DFT results

Be2NiO3 (space group P4_2/mmc)
functional: DFT-r2SCAN
ΔE vs. competing phases: 72 meV per atom

Ti2O2N (space group C2/m)
functional: DFT-r2SCAN
ΔE vs. competing phases: 29 meV per atom
electronic DOS g(EF): 0.28 per eV per atom

NiPdO3 (space group R3c)
functional: r2SCAN+U
ΔE vs. competing phases: 26 meV per atom

HgWSe2 (space group P-6m2)
functional: HSE06+D3
remark: with spin-orbit coupling
ΔE vs. competing phases: 53 meV per atom

PbIn2O4 (space group Pnma)
functional: r2SCAN+rVV10
remark: with spin-orbit coupling
ΔE vs. competing phases: 47 meV per atom

WRe3 (space group P6_3/mmc)
functional: DFT-r2SCAN
ΔE vs. competing phases: 176 meV per atom
electronic DOS g(EF): 1.02 per eV per atom

Ca2InTeO6 (space group P2_1/c)
functional: DFT-r2SCAN
remark: with spin-orbit coupling
ΔE vs. competing phases: 141 meV per atom

CuAu3Ga2Al2Te8 (space group P-4)
functional: r2SCAN+rVV10
remark: with spin-orbit coupling
ΔE vs. competing phases: 41 meV per atom

Sr8Zr2Ta19Fe19Co2Sb21S8 (space group P3m1)
functional: DFT-r2SCAN
ΔE vs. competing phases: 23 meV per atom
E_coh per atom: 5.13 eV per atom

Sc4N3 (space group C2/m)
functional: DFT-r2SCAN
ΔE vs. competing phases: 11 meV per atom

Hg2Be3Se3 (space group Pmm2)
functional: r2SCAN+rVV10
remark: with spin-orbit coupling
ΔE vs. competing phases: 88 meV per atom

MgGe2B12 (space group Pnma)
functional: r2SCAN+rVV10
ΔE vs. competing phases: 0 meV per atom

HfAl4C4 (space group R-3m)
functional: DFT-r2SCAN
ΔE vs. competing phases: 28 meV per atom

CaZrSb (space group P4/nmm)
functional: DFT-r2SCAN
ΔE vs. competing phases: 17 meV per atom
electronic DOS g(EF): 0.27 per eV per atom

Cu3TiTa3O11 (space group R-3c)
functional: r2SCAN+U
ΔE vs. competing phases: 21 meV per atom

ThZnSiO (space group P4/nmm)
functional: DFT-HSE06
remark: with spin-orbit coupling
ΔE vs. competing phases: 42 meV per atom

TlPb (space group P63/mmc)
functional: DFT-r2SCAN
ΔE vs. competing phases: 34 meV per atom
E_coh per atom: 2.44 eV per atom
electronic DOS g(EF): 0.51 per eV per atom

Ca2Re8BeB7 (space group Cm)
functional: DFT-r2SCAN
ΔE vs. competing phases: 48 meV per atom
electronic DOS g(EF): 0.37 per eV per atom

KCa3GaAl2Ge3O14 (space group Cm)
functional: r2SCAN+rVV10
ΔE vs. competing phases: 61 meV per atom
E_coh per atom: 5.58 eV per atom

Al2Ti6N9H2 (space group P-3m1)
functional: DFT-r2SCAN
ΔE vs. competing phases: 44 meV per atom

Y4Si3H4Br4F10 (space group C2/m)
functional: DFT-r2SCAN
ΔE vs. competing phases: 67 meV per atom

BaPbTiNbO6 (space group F-43m)
functional: DFT-r2SCAN
remark: with spin-orbit coupling
ΔE vs. competing phases: 92 meV per atom

CaSnTe2 (space group C2/c)
functional: r2SCAN+rVV10
ΔE vs. competing phases: 32 meV per atom

YBiO4 (space group C2/c)
functional: r2SCAN+rVV10
remark: with spin-orbit coupling
ΔE vs. competing phases: 43 meV per atom

Ni2Ir2Pt (space group I4/mmm)
functional: DFT-r2SCAN
ΔE vs. competing phases: 36 meV per atom
electronic DOS g(EF): 1.12 per eV per atom

PbSn2GeTe4 (space group Cm)
functional: r2SCAN+rVV10
ΔE vs. competing phases: 23 meV per atom

Mg2IrTcO6 (space group P2_1/c)
functional: DFT-r2SCAN
ΔE vs. competing phases: 87 meV per atom
electronic DOS g(EF): 0.20 per eV per atom

LiMg4Cd4 (space group P-3m1)
functional: DFT-r2SCAN
ΔE vs. competing phases: 24 meV per atom
electronic DOS g(EF): 0.28 per eV per atom

ordered Mg0.5Cd0.5Sb2 (space group F222)
functional: r2SCAN+rVV10
ΔE vs. competing phases: 30 meV per atom

Os3PtCu (space group P-3m1)
functional: DFT-r2SCAN
remark: with spin-orbit coupling
ΔE vs. competing phases: 43 meV per atom

BeGa2SnAs4 (space group I-42m)
functional: DFT-r2SCAN
ΔE vs. competing phases: -1 meV per atom

Ba4PbBi2SbO12 (space group R-3)
functional: DFT-r2SCAN
ΔE vs. competing phases: 17 meV per atom
electronic DOS g(EF): 0.14 per eV per atom